r²SCAN gives YbIrGa (Pnma, no. 62) a formation enthalpy of -0.83 eV per atom.
r²SCAN gives Sc3Mn4Fe14In4Sn14 (Cmmm) a calculated bandgap of 0.00 eV.
r²SCAN gives the (116) surface of IrGe2 (I41/acd) a γ_surf of 1.12 J/m^2.
r²SCAN predicts that Mg2Co12Ni8GaB6 (Fm-3m, no. 225) has a maximum local magnetic moment of 1.62 μ_B, a magnetization of 0.81 T, an abs(P(EF)) of 42 % and a lowest energy among non-FM spin configurations, referenced to FM of 68.7 meV per magnetic atom.